Relaxed structures from a DFT study of Ni on Zn's site in ZnTe (F-43m)

They can include metastable forms and reference structures, such as a clean host or a free molecule. Learned potentials proposed many of the starting structures, and made any amorphous part.

A periodic cell (NiTe128Zn127, charge -1, net moment 1 μB), relaxed in DD-r2SCAN (12.7% exact exchange):
256
Lattice="-12.2225 12.2225 12.2225 12.2225 -12.2225 12.2225 12.2225 12.2225 -12.2225" pbc="T T T"
Zn 12.256 9.215 -9.214
Zn 9.186 12.259 -9.187
Te 13.744 7.652 -7.651
Te 10.694 10.697 -7.651
Te 7.642 7.642 -7.642
Te 7.632 13.752 -7.632
Zn 6.116 6.116 -6.116
Zn 12.229 6.122 -6.121
Zn 9.177 9.177 -6.123
Zn 6.11 12.228 -6.11
Te 7.642 4.586 -4.586
Te 13.75 4.586 -4.586
Te 4.585 7.641 -4.585
Te 10.696 7.641 -4.586
Te 7.64 10.695 -4.586
Te 4.579 13.751 -4.578
Zn 6.108 3.06 -3.059
Zn 12.224 3.057 -3.057
Zn 3.059 6.106 -3.058
Zn 9.17 6.114 -3.059
Zn 15.283 6.108 -3.055
Zn 6.114 9.169 -3.059
Zn 12.226 9.169 -3.061
Zn 3.053 12.223 -3.053
Zn 9.168 12.225 -3.06
Zn 6.107 15.282 -3.051
Zn 18.353 3.041 -3.041
Zn 3.045 18.346 -3.044
Te 1.52 1.489 -1.489
Te 7.634 1.528 -1.528
Te 13.752 1.528 -1.528
Te 19.882 1.521 -1.521
Te 4.59 4.589 -1.529
Te 10.694 4.583 -1.528
Te 16.811 4.58 -1.528
Te 1.526 7.633 -1.527
Te 7.643 7.643 -1.529
Te 13.751 7.638 -1.528
Te 4.583 10.694 -1.527
Te 10.696 10.696 -1.529
Te 1.526 13.752 -1.526
Te 7.638 13.751 -1.527
Te 4.58 16.809 -1.525
Zn 6.09 0.001 -0.001
Zn 12.223 0.001 0
Zn 18.354 -0.001 0.001
Zn 3.035 3.036 -0.036
Zn 9.162 3.054 -0.002
Zn 15.284 3.054 0.002
Zn 0 6.091 0.001
Zn 6.112 6.112 -0.005
Zn 12.223 6.111 0
Zn 3.053 9.161 -0.002
Zn 9.169 9.169 0
Zn -0.001 12.221 0
Zn 6.111 12.222 0.001
Zn 3.053 15.283 0.004
Te 1.455 -1.456 1.456
Te 7.632 -1.527 1.527
Te 13.752 -1.527 1.528
Te 19.874 -1.527 1.527
Te -1.49 1.489 1.521
Te 4.571 1.528 1.526
Te 10.692 1.526 1.527
Te 16.811 1.527 1.527
Te 1.526 4.57 1.527
Te 7.636 4.581 1.528
Te 13.751 4.583 1.528
Te -1.528 7.633 1.527
Te 4.582 7.636 1.528
Te 10.695 7.639 1.529
Te 1.527 10.693 1.528
Te 7.639 10.695 1.53
Te -1.527 13.752 1.527
Te 4.583 13.751 1.53
Te 1.526 16.812 1.527
Zn 18.347 -3.045 3.045
Zn 3.007 -0.034 3.008
Zn -0.037 3.036 3.036
Zn 6.098 3.044 3.046
Zn 3.044 6.098 3.045
Zn -3.045 18.346 3.046
Zn 6.1 -3.056 3.056
Zn 12.223 -3.056 3.056
Zn 9.161 -0.004 3.054
Zn 15.283 0.002 3.054
Zn 12.222 3.053 3.054
Zn 18.338 3.058 3.06
Zn -3.059 6.106 3.06
Zn 9.163 6.108 3.054
Zn 15.276 6.114 3.059
Zn -0.003 9.161 3.054
Zn 6.108 9.163 3.055
Zn 12.22 9.168 3.062
Zn -3.054 12.223 3.054
Zn 3.055 12.221 3.056
Zn 9.168 12.221 3.062
Zn 0.003 15.283 3.054
Zn 6.113 15.278 3.061
Zn 3.055 18.344 3.056
Te 7.636 -4.584 4.584
Te 13.75 -4.584 4.584
Te 4.57 -1.522 4.571
Te 10.693 -1.529 4.584
Te 16.808 -1.528 4.583
Te 1.525 1.528 4.572
Te 7.635 1.525 4.581
Te 13.751 1.527 4.584
Te -1.53 4.589 4.591
Te 4.58 4.58 4.581
Te 10.693 4.579 4.58
Te 16.803 4.585 4.586
Te -4.586 7.641 4.586
Te 1.527 7.636 4.582
Te 7.636 7.637 4.582
Te 13.749 7.64 4.587
Te -1.528 10.693 4.584
Te 4.583 10.695 4.584
Te 10.695 10.695 4.589
Te -4.579 13.751 4.58
Te 1.529 13.751 4.584
Te 7.642 13.751 4.589
Te -1.526 16.809 4.581
Te 4.583 16.808 4.584
Zn 6.115 -6.116 6.117
Zn 12.227 -6.117 6.117
Zn 3.055 -3.056 6.101
Zn 9.166 -3.061 6.115
Zn 15.281 -3.054 6.109
Zn -0.002 0.001 6.092
Zn 6.1 -0.007 6.101
Zn 12.222 -0.001 6.112
Zn 3.045 3.044 6.099
Zn -3.06 3.06 6.109
Zn 9.162 3.052 6.108
Zn 15.276 3.059 6.115
Zn -6.117 6.116 6.117
Zn -0.006 6.112 6.113
Zn 6.106 6.106 6.107
Zn 12.217 6.11 6.111
Zn -3.059 9.169 6.115
Zn 3.054 9.163 6.109
Zn 9.164 9.163 6.117
Zn -6.111 12.227 6.111
Zn 0 12.222 6.112
Zn 6.116 12.217 6.117
Zn -3.053 15.282 6.108
Zn 3.06 15.278 6.115
Te 7.643 -7.644 7.644
Te 13.75 -7.642 7.642
Te 4.583 -4.584 7.637
Te 10.693 -4.589 7.643
Te 1.526 -1.527 7.633
Te 7.635 -1.528 7.636
Te 13.749 -1.529 7.64
Te -1.529 1.528 7.635
Te 4.58 1.526 7.636
Te 10.694 1.527 7.639
Te -4.587 4.587 7.644
Te 1.527 4.582 7.637
Te 7.635 4.579 7.636
Te 13.749 4.586 7.641
Te -7.643 7.642 7.643
Te -1.53 7.643 7.644
Te 4.581 7.637 7.637
Te 10.692 7.632 7.634
Te -4.587 10.695 7.641
Te 1.529 10.695 7.64
Te 7.641 10.694 7.642
Te -7.633 13.752 7.633
Te -1.528 13.751 7.639
Te 4.588 13.751 7.643
Zn 12.271 -9.204 9.205
Zn 9.181 -6.131 9.182
Zn 6.113 -3.061 9.167
Zn 12.223 -3.062 9.169
Zn 3.053 -0.004 9.162
Zn 9.164 -0.003 9.165
Zn -0.003 3.054 9.163
Zn 6.107 3.052 9.163
Zn 12.219 3.06 9.169
Zn -3.06 6.114 9.171
Zn 3.053 6.108 9.164
Zn 9.162 6.114 9.163
Zn -6.124 9.177 9.178
Zn -0.001 9.169 9.17
Zn 6.116 9.163 9.165
Zn 12.186 9.187 9.187
Zn -3.061 12.225 9.169
Zn 3.061 12.221 9.169
Zn 9.204 12.173 9.205
Zn -9.188 12.259 9.186
Te 10.7 -7.661 10.701
Te 7.642 -4.589 10.694
Te 4.583 -1.529 10.694
Te 10.693 -1.53 10.694
Te 1.526 1.526 10.694
Te 7.638 1.527 10.695
Te -1.529 4.583 10.696
Te 4.579 4.579 10.694
Te 10.694 4.587 10.695
Te -4.588 7.641 10.697
Te 1.528 7.639 10.696
Te 7.633 7.632 10.693
Te 13.747 7.651 10.695
Te -7.652 10.697 10.695
Te -1.53 10.696 10.697
Te 4.589 10.695 10.696
Te 10.733 10.702 10.734
Ni 12.166 -12.167 12.167
Zn 6.116 -6.117 12.228
Zn 3.055 -3.056 12.224
Zn 9.168 -3.062 12.224
Zn -0.001 0.001 12.224
Zn 6.11 -0.001 12.223
Zn -3.058 3.057 12.225
Zn 3.053 3.053 12.223
Zn 9.168 3.06 12.22
Zn -6.123 6.122 12.23
Zn -0.001 6.111 12.224
Zn 6.11 6.11 12.218
Zn 12.221 6.131 12.222
Zn -3.062 9.169 12.227
Zn 3.061 9.168 12.221
Zn 9.186 9.187 12.187
Zn 9.204 -9.204 12.272
Zn -9.216 9.215 12.257
Te -7.653 7.652 13.745
Te 10.694 7.651 13.748
Te 7.641 -7.642 13.751
Te 4.583 -4.584 13.751
Te 1.527 -1.528 13.753
Te 7.639 -1.529 13.75
Te -1.529 1.528 13.753
Te 4.583 1.527 13.752
Te -4.587 4.587 13.751
Te 1.527 4.583 13.752
Te 7.64 4.586 13.75
Te -1.53 7.638 13.752
Te 4.586 7.64 13.751
Zn 6.108 -3.054 15.282
Zn 3.053 0.002 15.285
Zn 0.001 3.054 15.285
Zn 6.114 3.059 15.277
Zn -3.056 6.108 15.284
Zn 3.058 6.114 15.277
Te 4.582 -1.528 16.809
Te 1.526 1.527 16.812
Te -1.529 4.58 16.812
Te 4.585 4.585 16.804
Zn 3.044 -3.045 18.348
Zn 3.059 3.058 18.339
Zn 0 -0.001 18.355
Zn -3.042 3.041 18.354
Te 1.526 -1.527 19.875
Te -1.522 1.521 19.883

A periodic cell (NiTe128Zn127, net moment 2 μB), relaxed in r2SCAN:
256
Lattice="-12.2279 12.2279 12.2279 12.2279 -12.2279 12.2279 12.2279 12.2279 -12.2279" pbc="T T T"
Te 13.664 10.739 -10.738
Te 10.738 13.664 -10.738
Zn 12.218 9.176 -9.175
Zn 9.175 12.219 -9.175
Te 7.64 7.641 -7.64
Te 13.752 7.648 -7.647
Te 10.692 10.693 -7.633
Te 7.647 13.752 -7.647
Zn 6.113 6.114 -6.114
Zn 12.227 6.116 -6.116
Zn 9.167 9.167 -6.107
Zn 6.116 12.228 -6.116
Zn 12.224 12.225 -6.114
Te 7.646 4.587 -4.587
Te 13.756 4.586 -4.586
Te 4.587 7.647 -4.587
Te 10.701 7.641 -4.582
Te 7.641 10.701 -4.582
Te 4.586 13.757 -4.586
Zn 6.119 3.06 -3.059
Zn 12.227 3.058 -3.058
Zn 18.344 3.054 -3.054
Zn 3.059 6.12 -3.059
Zn 9.172 6.114 -3.055
Zn 15.285 6.114 -3.057
Zn 6.113 9.173 -3.055
Zn 12.229 9.171 -3.055
Zn 3.057 12.228 -3.058
Zn 9.17 12.23 -3.055
Zn 6.113 15.286 -3.057
Zn 3.054 18.345 -3.054
Te 1.548 1.548 -1.55
Te 7.642 1.528 -1.528
Te 13.755 1.529 -1.529
Te 19.872 1.524 -1.524
Te 4.597 4.598 -1.535
Te 10.699 4.584 -1.526
Te 16.814 4.584 -1.528
Te 1.528 7.643 -1.528
Te 7.646 7.646 -1.528
Te 13.757 7.641 -1.527
Te 4.584 10.7 -1.526
Te 10.701 10.701 -1.527
Te 1.528 13.756 -1.529
Te 7.64 13.758 -1.527
Te 4.583 16.815 -1.528
Te 1.524 19.873 -1.524
Ni 0.065 0.066 -0.063
Zn 6.11 0.001 -0.001
Zn 12.225 0.001 -0.001
Zn 18.342 -0.003 0.003
Zn 21.431 3.019 0.007
Zn 3.072 3.072 -0.011
Zn 9.169 3.057 0.002
Zn 15.284 3.057 0.001
Zn 0.001 6.111 -0.001
Zn 6.12 6.121 0.002
Zn 12.227 6.114 0.002
Zn 3.056 9.17 0.002
Zn 9.173 9.173 0.002
Zn 0 12.226 -0.001
Zn 6.113 12.228 0.002
Zn 3.056 15.284 0.001
Zn -0.004 18.343 0.004
Zn 3.018 21.432 0.007
Te 7.64 -1.527 1.528
Te 13.755 -1.527 1.527
Te 19.862 -1.535 1.535
Te 4.576 1.527 1.524
Te 10.699 1.53 1.531
Te 16.812 1.529 1.529
Te 1.526 4.576 1.523
Te 7.641 4.585 1.532
Te 13.755 4.586 1.531
Te -1.528 7.64 1.527
Te 4.585 7.641 1.532
Te 10.698 7.642 1.531
Te 16.82 7.633 1.528
Te 1.53 10.699 1.531
Te 7.642 10.699 1.531
Te -1.527 13.755 1.527
Te 4.585 13.756 1.531
Te 1.528 16.813 1.529
Te -1.535 19.862 1.535
Zn 3.018 -0.007 3.025
Zn -0.008 3.019 3.025
Zn 6.106 -3.054 3.054
Zn 12.225 -3.054 3.055
Zn 18.335 -3.061 3.061
Zn 9.169 0 3.057
Zn 15.283 0.002 3.057
Zn 6.107 3.054 3.055
Zn 12.225 3.061 3.062
Zn 18.346 3.054 3.055
Zn -3.055 6.107 3.054
Zn 3.053 6.108 3.055
Zn 9.17 6.114 3.061
Zn 15.285 6.113 3.059
Zn -0.001 9.169 3.057
Zn 6.114 9.17 3.061
Zn 12.227 9.171 3.059
Zn -3.055 12.226 3.054
Zn 3.061 12.226 3.062
Zn 9.171 12.228 3.059
Zn 0.001 15.283 3.057
Zn 6.113 15.286 3.059
Zn -3.061 18.336 3.061
Zn 3.053 18.347 3.055
Te 7.636 -4.583 4.583
Te 13.756 -4.581 4.581
Te 4.564 -1.523 4.566
Te 10.697 -1.529 4.586
Te 16.81 -1.527 4.587
Te 1.524 1.525 4.584
Te 7.639 1.529 4.584
Te 13.754 1.53 4.587
Te -1.524 4.565 4.565
Te 4.584 4.584 4.586
Te 10.7 4.593 4.595
Te 16.816 4.583 4.584
Te -4.584 7.637 4.583
Te 1.528 7.639 4.584
Te 7.645 7.645 4.592
Te 13.756 7.644 4.588
Te -1.529 10.697 4.586
Te 4.592 10.7 4.595
Te 10.7 10.701 4.588
Te -4.582 13.756 4.581
Te 1.529 13.755 4.587
Te 7.643 13.757 4.588
Te -1.527 16.811 4.587
Te 4.583 16.817 4.584
Zn 6.113 -6.114 6.114
Zn 12.225 -6.107 6.107
Zn 3.053 -3.055 6.11
Zn 9.166 -3.057 6.114
Zn 15.283 -3.055 6.114
Zn 6.1 -0.001 6.102
Zn 12.226 0 6.114
Zn -3.056 3.054 6.11
Zn 3.054 3.055 6.112
Zn 9.168 3.058 6.115
Zn 15.285 3.058 6.114
Zn -6.115 6.113 6.114
Zn -0.001 6.101 6.102
Zn 6.113 6.114 6.115
Zn 12.226 6.126 6.127
Zn -3.058 9.167 6.114
Zn 3.057 9.169 6.115
Zn 9.174 9.174 6.121
Zn -6.108 12.226 6.107
Zn -0.001 12.226 6.114
Zn 6.126 12.227 6.127
Zn -3.056 15.283 6.114
Zn 3.057 15.285 6.114
Te 7.642 -7.644 7.644
Te 13.763 -7.629 7.63
Te 4.583 -4.584 7.64
Te 10.696 -4.586 7.643
Te 1.528 -1.528 7.643
Te 7.633 -1.528 7.636
Te 13.754 -1.528 7.644
Te -1.529 1.529 7.643
Te 4.583 1.528 7.641
Te 10.697 1.528 7.642
Te -4.585 4.584 7.64
Te 1.527 4.584 7.641
Te 7.643 4.589 7.645
Te 13.755 4.587 7.644
Te -7.644 7.642 7.644
Te -1.528 7.633 7.635
Te 4.588 7.644 7.645
Te -4.587 10.696 7.643
Te 1.527 10.697 7.642
Te -7.63 13.763 7.629
Te -1.529 13.754 7.643
Te 4.586 13.756 7.644
Te 10.705 7.663 7.664
Te 7.662 10.705 7.664
Zn 12.238 -9.155 9.154
Zn 9.173 -6.12 9.175
Zn 6.113 -3.059 9.17
Zn 12.225 -3.058 9.171
Zn 3.056 -0.001 9.172
Zn 9.165 -0.002 9.167
Zn -0.002 3.057 9.172
Zn 6.113 3.058 9.17
Zn 12.226 3.056 9.171
Zn -3.06 6.114 9.17
Zn 3.057 6.114 9.17
Zn 9.172 6.119 9.174
Zn -6.121 9.173 9.175
Zn -0.003 9.166 9.167
Zn 6.118 9.173 9.174
Zn 12.22 9.204 9.209
Zn -9.155 12.238 9.154
Zn -3.059 12.226 9.171
Zn 3.056 12.227 9.171
Zn 9.203 12.221 9.209
Te 10.704 -7.651 10.701
Te 7.643 -4.588 10.699
Te 4.585 -1.531 10.7
Te 10.696 -1.529 10.698
Te 1.529 1.529 10.7
Te 7.64 1.527 10.699
Te -1.531 4.586 10.7
Te 4.586 4.587 10.699
Te 10.699 4.585 10.7
Te -4.589 7.644 10.699
Te 1.526 7.641 10.699
Te 7.648 7.649 10.704
Te -7.652 10.705 10.701
Te -1.529 10.697 10.698
Te 4.584 10.699 10.7
Te 10.74 10.741 10.792
Zn 6.126 -6.127 12.229
Zn 3.061 -3.062 12.23
Zn 9.171 -3.059 12.228
Zn 0 0.001 12.23
Zn 6.113 -0.002 12.228
Zn -3.063 3.062 12.23
Zn 3.057 3.058 12.228
Zn 9.17 3.056 12.227
Zn -6.128 6.126 12.229
Zn -0.002 6.114 12.228
Zn 6.116 6.117 12.228
Zn -3.059 9.171 12.228
Zn 3.055 9.171 12.227
Zn 9.177 9.177 12.237
Te 7.662 -7.664 13.751
Te 1.529 -1.531 13.757
Te 7.642 -1.531 13.757
Te -1.532 1.53 13.757
Te 4.584 1.527 13.756
Te -4.595 4.593 13.756
Te 1.526 4.585 13.756
Te 7.641 4.583 13.755
Te -1.531 7.642 13.757
Te 4.582 7.642 13.755
Te -7.664 7.663 13.751
Zn 6.114 -3.061 15.285
Zn 3.056 -0.002 15.286
Zn -0.002 3.057 15.286
Zn 6.113 3.055 15.283
Zn -3.062 6.115 15.286
Zn 3.055 6.114 15.283
Te 4.585 -1.531 16.814
Te 1.528 1.528 16.813
Te -1.532 4.585 16.815
Te 4.587 4.588 16.809
Zn 3.053 -3.055 18.348
Zn 0.001 0.001 18.345
Zn -3.055 3.054 18.348
Zn 3.059 3.06 18.336
Te 1.526 -1.524 19.879
Te -1.524 1.527 19.879

A periodic cell (NiTe128Zn127, charge -1, net moment 1 μB), relaxed in r2SCAN:
256
Lattice="-12.2279 12.2279 12.2279 12.2279 -12.2279 12.2279 12.2279 12.2279 -12.2279" pbc="T T T"
Zn 12.256 9.225 -9.225
Zn 9.189 12.266 -9.191
Te 13.748 7.661 -7.661
Te 10.697 10.703 -7.654
Te 7.646 7.646 -7.645
Te 7.636 13.759 -7.635
Zn 6.119 6.119 -6.119
Zn 12.235 6.128 -6.127
Zn 9.181 9.181 -6.126
Zn 6.113 12.233 -6.112
Te 7.647 4.589 -4.589
Te 13.757 4.591 -4.59
Te 4.587 7.644 -4.587
Te 10.702 7.645 -4.589
Te 7.644 10.7 -4.587
Te 4.581 13.758 -4.58
Zn 6.112 3.062 -3.061
Zn 12.23 3.06 -3.06
Zn 3.06 6.109 -3.059
Zn 9.175 6.117 -3.061
Zn 15.29 6.111 -3.057
Zn 6.116 9.173 -3.06
Zn 12.231 9.173 -3.061
Zn 3.054 12.228 -3.054
Zn 9.172 12.23 -3.061
Zn 6.11 15.289 -3.052
Zn 18.362 3.042 -3.042
Zn 3.046 18.354 -3.046
Te 1.515 1.476 -1.476
Te 7.638 1.529 -1.528
Te 13.758 1.53 -1.529
Te 19.893 1.521 -1.52
Te 4.592 4.591 -1.53
Te 10.7 4.586 -1.529
Te 16.819 4.582 -1.529
Te 1.527 7.636 -1.527
Te 7.647 7.646 -1.529
Te 13.758 7.642 -1.529
Te 4.585 10.698 -1.527
Te 10.701 10.701 -1.53
Te 1.526 13.758 -1.526
Te 7.642 13.757 -1.527
Te 4.582 16.817 -1.525
Zn 6.094 0.001 -0.001
Zn 12.229 0.001 0
Zn 18.362 -0.002 0.002
Zn 3.036 3.038 -0.038
Zn 9.166 3.056 -0.002
Zn 15.291 3.055 0.002
Zn 0.001 6.093 0.002
Zn 6.115 6.114 -0.005
Zn 12.228 6.114 0.001
Zn 3.055 9.165 -0.002
Zn 9.173 9.173 0
Zn -0.001 12.226 0
Zn 6.113 12.228 0.001
Zn 3.054 15.29 0.005
Te 1.439 -1.439 1.44
Te 7.636 -1.528 1.528
Te 13.758 -1.529 1.529
Te 19.885 -1.527 1.528
Te -1.477 1.476 1.516
Te 4.573 1.53 1.525
Te 10.697 1.526 1.528
Te 16.819 1.528 1.528
Te 1.527 4.57 1.528
Te 7.639 4.584 1.528
Te 13.758 4.585 1.529
Te -1.529 7.636 1.528
Te 4.583 7.639 1.529
Te 10.7 7.642 1.53
Te 1.528 10.697 1.529
Te 7.642 10.7 1.531
Te -1.527 13.758 1.528
Te 4.586 13.757 1.531
Te 1.527 16.82 1.528
Zn 18.355 -3.046 3.046
Zn 3.002 -0.029 3.003
Zn -0.039 3.038 3.037
Zn 6.101 3.046 3.047
Zn 3.045 6.1 3.046
Zn -3.047 18.354 3.047
Zn 6.101 -3.057 3.057
Zn 12.229 -3.058 3.058
Zn 9.165 -0.004 3.055
Zn 15.29 0.002 3.056
Zn 12.227 3.054 3.055
Zn 18.346 3.059 3.062
Zn -3.06 6.109 3.062
Zn 9.167 6.111 3.056
Zn 15.283 6.117 3.061
Zn -0.003 9.165 3.056
Zn 6.11 9.167 3.056
Zn 12.225 9.172 3.063
Zn -3.055 12.228 3.055
Zn 3.057 12.226 3.058
Zn 9.172 12.226 3.064
Zn 0.004 15.29 3.055
Zn 6.116 15.285 3.063
Zn 3.056 18.354 3.057
Te 7.638 -4.585 4.585
Te 13.756 -4.588 4.588
Te 4.566 -1.521 4.567
Te 10.698 -1.531 4.587
Te 16.816 -1.528 4.584
Te 1.524 1.53 4.574
Te 7.638 1.525 4.583
Te 13.757 1.528 4.586
Te -1.532 4.591 4.593
Te 4.581 4.581 4.582
Te 10.698 4.58 4.582
Te 16.811 4.588 4.588
Te -4.588 7.644 4.588
Te 1.528 7.639 4.585
Te 7.64 7.64 4.584
Te 13.755 7.644 4.589
Te -1.528 10.698 4.586
Te 4.587 10.7 4.588
Te 10.699 10.7 4.592
Te -4.581 13.758 4.582
Te 1.53 13.757 4.587
Te 7.645 13.757 4.592
Te -1.526 16.817 4.583
Te 4.584 16.817 4.585
Zn 6.118 -6.119 6.119
Zn 12.233 -6.123 6.123
Zn 3.056 -3.057 6.102
Zn 9.17 -3.063 6.117
Zn 15.288 -3.056 6.111
Zn -0.002 0.001 6.095
Zn 6.1 -0.008 6.101
Zn 12.227 -0.001 6.114
Zn 3.046 3.046 6.102
Zn -3.063 3.062 6.113
Zn 9.166 3.052 6.111
Zn 15.282 3.06 6.118
Zn -6.12 6.119 6.12
Zn -0.006 6.114 6.116
Zn 6.108 6.109 6.109
Zn 12.222 6.113 6.114
Zn -3.061 9.173 6.118
Zn 3.055 9.167 6.112
Zn 9.168 9.167 6.119
Zn -6.113 12.233 6.114
Zn 0 12.228 6.114
Zn 6.122 12.222 6.123
Zn -3.053 15.289 6.111
Zn 3.062 15.285 6.117
Te 7.646 -7.647 7.647
Te 4.584 -4.585 7.639
Te 10.698 -4.592 7.646
Te 1.527 -1.528 7.636
Te 7.637 -1.529 7.638
Te 13.756 -1.53 7.643
Te -1.53 1.529 7.639
Te 4.582 1.525 7.639
Te 10.698 1.528 7.643
Te -4.59 4.589 7.648
Te 1.527 4.583 7.64
Te 7.638 4.58 7.639
Te 13.755 4.588 7.645
Te -7.647 7.646 7.647
Te -1.53 7.646 7.648
Te 4.583 7.64 7.641
Te 10.696 7.635 7.637
Te -4.588 10.7 7.645
Te 1.53 10.7 7.644
Te -7.636 13.759 7.637
Te -1.528 13.757 7.643
Te 4.591 13.757 7.646
Te 13.756 -7.65 7.651
Te 7.649 10.699 7.65
Zn 12.277 -9.215 9.215
Zn 9.185 -6.135 9.186
Zn 6.116 -3.063 9.171
Zn 12.229 -3.064 9.173
Zn 3.054 -0.004 9.166
Zn 9.167 -0.003 9.168
Zn -0.003 3.055 9.167
Zn 6.11 3.052 9.167
Zn 12.225 3.061 9.173
Zn -3.062 6.117 9.176
Zn 3.054 6.111 9.168
Zn 9.165 6.115 9.166
Zn -6.127 9.181 9.182
Zn -0.001 9.173 9.174
Zn 6.118 9.167 9.169
Zn 12.189 9.192 9.191
Zn -3.062 12.231 9.173
Zn 3.063 12.226 9.173
Zn 9.214 12.179 9.215
Zn -9.192 12.266 9.191
Te 10.706 -7.666 10.708
Te 7.645 -4.592 10.699
Te 4.586 -1.531 10.699
Te 10.698 -1.531 10.699
Te 1.526 1.526 10.698
Te 7.642 1.528 10.699
Te -1.53 4.585 10.701
Te 4.581 4.58 10.698
Te 10.698 4.589 10.699
Te -4.59 7.645 10.703
Te 1.529 7.642 10.701
Te 7.636 7.635 10.697
Te 13.752 7.655 10.698
Te -7.655 10.703 10.698
Te -1.531 10.701 10.702
Te 4.591 10.7 10.7
Te 10.751 10.713 10.752
Ni 12.171 -12.172 12.172
Zn 6.122 -6.123 12.234
Zn 3.057 -3.058 12.23
Zn 9.172 -3.064 12.23
Zn -0.001 0 12.23
Zn 6.113 -0.001 12.228
Zn -3.061 3.06 12.231
Zn 3.054 3.054 12.228
Zn 9.172 3.061 12.226
Zn -6.128 6.128 12.236
Zn -0.001 6.114 12.229
Zn 6.113 6.112 12.223
Zn 12.226 6.134 12.227
Zn -3.062 9.173 12.232
Zn 3.062 9.172 12.226
Zn 9.189 9.191 12.19
Zn 9.214 -9.214 12.278
Zn -9.226 9.225 12.257
Te -7.662 7.661 13.749
Te 7.649 -7.65 13.757
Te 4.587 -4.588 13.757
Te 1.528 -1.529 13.759
Te 7.643 -1.53 13.757
Te -1.53 1.53 13.759
Te 4.585 1.528 13.758
Te -4.591 4.59 13.758
Te 1.528 4.585 13.758
Te 7.644 4.588 13.756
Te -1.53 7.641 13.759
Te 4.588 7.644 13.756
Te 10.697 7.655 13.753
Zn 6.111 -3.056 15.289
Zn 3.055 0.002 15.291
Zn 0.001 3.055 15.292
Zn 6.117 3.06 15.283
Zn -3.058 6.111 15.291
Zn 3.06 6.117 15.284
Te 4.584 -1.528 16.817
Te 1.527 1.528 16.82
Te -1.53 4.582 16.82
Te 4.587 4.587 16.812
Zn 3.06 3.059 18.347
Zn 3.045 -3.046 18.356
Zn 0.001 -0.002 18.363
Zn -3.043 3.042 18.363
Te 1.527 -1.527 19.886
Te -1.521 1.521 19.894
